Calculated properties

crystal  space group  case  functional  remark  result
GeSi₃Ti₄  Cmmm  -  LDA  -  density of electronic states g(E) within roughly 0.4 eV on either side of the Fermi level 0.650 states/eV per atom
Ni8GeSi7  Cm  -1.6% biaxial strain in the (001) plane  BLYP  -  density of electronic states g(E) within roughly 0.4 eV on either side of the Fermi level 0.275 states/eV per atom
lautite (AsCuS)  -  ε_biax = +2% in the (001) plane, all other strains zero  LDA  -  density of electronic states g(E) within roughly 0.4 eV on either side of the Fermi level 0.113 states/eV per atom; strain energy per atom 8.058 meV/atom; mean in-plane normal stress in the tension-positive convention 3.467 GPa
Sn4S3SeTe4  P3m1  -  rev-vdW-DF2  doubtful: the average over energy may be far from the value at the Fermi level itself, and can even change the other way  density of electronic states g(E) within roughly 0.4 eV on either side of the Fermi level 0.429 states/eV per atom
NaTi4BiO8  R3m  -  PBE  -  density of electronic states g(E) within roughly 0.4 eV on either side of the Fermi level 0.386 states/eV per atom; spin polarization near the Fermi level 16.24 %; largest local magnetic moment (spin contribution) 0.514 μB
silver copper tin antimonide Ag₁₀Cu₂Sn₃Sb  Pm  -  PBEsol  -  density of electronic states g(E) within roughly 0.4 eV on either side of the Fermi level 0.252 states/eV per atom
B₇InP₈  Pmm2  -  TPSS  -  density of electronic states g(E) within roughly 0.4 eV on either side of the Fermi level 0.082 states/eV per atom
As₃Co₄Na₄P  Pmm2  -  r2SCAN+rVV10  -  density of electronic states g(E) within roughly 0.4 eV on either side of the Fermi level 0.629 states/eV per atom